With MACE-MPA-0 (machine-learned potential), we obtain for YVN$_{2}$ in P6$_{3}$/mmc, #194 a volume of 11.2 Å³/atom. With r²SCAN+rVV10, we obtain for HfTe in P4/nmm a volume of 24.7 Å³/atom. Calculations on SiGeC$_{2}$ in Pmn2$_{1}$, #31 with r²SCAN+D3(BJ) yield a volume of 11.6 Å³/atom. Calculations on HfZr$_{7}$Pt$_{2}$Cu$_{2}$ in Cm, #8 with r2SCAN yield a volume of 19.6 Å³/atom.